Computed values

L12 FePd3 (space group Pm-3m, no. 221), Ag_{Fe}, 1 in every 8 substituted by HSE06 → energy of substitution 1.0 eV
Mg2SiO4 (space group P-3m1, no. 164), H_{O} (site 1 of 2), 1 in every 24 substituted by optB86b-vdW (remark: doubtful: it includes the strain energy of another functional's geometry) → energy of substitution 7.5 eV
Ti3Pd5 (space group P4/mmm, no. 123), Hf_{Pd} (next to 9 Pd and 5 Ti), 1 in every 20 substituted by LDA (remark: doubtful: it includes the strain energy of another functional's geometry) → energy of substitution 1.5 eV
SnGe5Te6 (space group Pm, no. 6), Al_{Ge} (site 3 of 3), 1 in every 10 substituted by SOGGA11 (remark: doubtful: it includes the strain energy of another functional's geometry) → energy of substitution -0.7 eV
SiO2 (space group I-42d, no. 122), Mg_{Si}, 1 in every 16 substituted by HSE06 (remark: doubtful: it includes the strain energy of another functional's geometry) → energy of substitution 7.9 eV
Ni3AgCu4 (space group Pmm2, no. 25), In_{Ag}, 1 in every 4 substituted by PBEsol → energy of substitution -0.6 eV
Nb5Te4 (space group I4/m, no. 87), Y_{Nb} (7-fold site), 1 in every 15 substituted by MACE-MPA-0 (machine-learned potential) → energy of substitution -0.8 eV
Sr2Cu3O5 (space group Cmmm, no. 65), S_{O} (site 2 of 3), 1 in every 20 substituted by HSE06 → energy of substitution 1.9 eV
Mg3Cd2Zn3O8 (space group Pm, no. 6), Li_{Zn} (site 3 of 3), 1 in every 6 substituted by r2SCAN+SOC (remark: doubtful: it includes the strain energy of another functional's geometry) → energy of substitution 1.4 eV
NbW3Se8 (space group Pmm2), I substituting for Se (site 2 of 4), 1 in 16 by PET-MAD-S 1.6 (machine-learned potential) (remark: doubtful: it includes the strain energy of another functional's geometry) → energy of substitution 1.5 eV
NbIrNiZn (space group I-4m2), Pt substituting for Ni, 1 in 8 by vdW-DF (remark: doubtful: it includes the strain energy of another functional's geometry) → energy of substitution -0.6 eV
Sc3Co2Si3 (space group Cmcm, no. 63), Sb_{Si} (next to 3 Co, 5 Sc and 1 Si), 1 in every 18 substituted by PET-OMat-S (machine-learned potential) → energy of substitution 1.0 eV
YPt2Ge2 (space group Cmme), Zn substituting for Ge (4-fold site), 1 in 12 by r2SCAN → energy of substitution -0.3 eV
ScFe4Ga (space group F-43m, no. 216), W_{Sc}, 1 in every 4 substituted by HSE06 (remark: doubtful: it includes the strain energy of another functional's geometry) → energy of substitution 2.3 eV
cubic CaSiO3 perovskite (space group Pm-3m), Ba substituting for Ca, 1 in 8 by r2SCAN → energy of substitution 2.2 eV
BaAu3Si (space group I4mm, no. 107), Pt_{Au} (9-fold site), 1 in every 15 substituted by HSE06 → energy of substitution -0.4 eV
L12 Au3Cu, Ge_{Cu}, 1 in every 8 substituted by PET-MAD-S 1.6 (machine-learned potential) → energy of substitution 0.8 eV
Mg4Pt5Al (space group P4/mmm), Ga substituting for Al, 1 in 4 by PET-OMat-S (machine-learned potential) → energy of substitution 1.0 eV
Ca2PtSi (space group R3m, no. 160), Au_{Pt}, 1 in every 7 substituted by r2SCAN (remark: doubtful) → energy of substitution 1.0 eV
Cd2HgZnTe4 (space group R3m, no. 160), Al_{Hg}, 1 in every 4 substituted by PBEsol (remark: doubtful) → energy of substitution 0.1 eV
Pd5Au2Ag (space group Pbam, no. 55), Li_{Ag}, 1 in every 4 substituted by r2SCAN+SOC (remark: doubtful: it includes the strain energy of another functional's geometry) → energy of substitution -1.0 eV
rock salt InP (space group Fm-3m, no. 225), Pt_{In}, 1 in every 16 substituted by rVV10 (remark: doubtful: it includes the strain energy of another functional's geometry) → energy of substitution -1.0 eV
KCdCO3F (space group P-6c2, no. 188), Ba_{K}, 1 in every 6 substituted by r2SCAN → energy of substitution -0.9 eV
Au7AgIn2Sb2 (space group C2/m, no. 12), Bi_{Sb}, 1 in every 4 substituted by GAM (remark: doubtful: it includes the strain energy of another functional's geometry) → energy of substitution 0.0 eV
TiCo2Al5 (space group I4/mmm, no. 139), Ru_{Co}, 1 in every 8 substituted by r2SCAN → energy of substitution -0.2 eV
Ga7AlAs8 (space group Fmm2, no. 42), Si_{Ga} (site 2 of 3), 1 in every 14 substituted by PBEsol+D3 (remark: doubtful: it includes the strain energy of another functional's geometry) → energy of substitution 1.1 eV
WAlO4 (space group C2/m, no. 12), vanadium incorporated on the W sublattice, 1 in every 6 substituted by PBEsol → energy of substitution -0.5 eV
PtIn5 (space group Fmmm), Zn substituting for In (site 2 of 3), 1 in 20 by OFR2 (remark: doubtful: it includes the strain energy of another functional's geometry) → energy of substitution 0.2 eV
NaInP (space group C2/m, no. 12), Ge_{P}, 1 in every 12 substituted by BLYP+D3 (remark: doubtful: it includes the strain energy of another functional's geometry) → energy of substitution 1.2 eV
VPt3S4Se4, Fe_{Pt} (next to 3 S and 3 Se) in a sheet, 1 in every 9 substituted by HSE06 (remark: doubtful: it includes the strain energy of another functional's geometry) → energy of substitution 1.3 eV
In4AlP3Sb2 (space group I-4m2, no. 119), Ti_{In} (next to 4 P), 1 in every 12 substituted by PET-OMat-S (machine-learned potential) → energy of substitution -0.2 eV
CrHfCN (space group P4/mmm, no. 123), W_{Hf}, 1 in every 8 substituted by PBEsol → energy of substitution 1.4 eV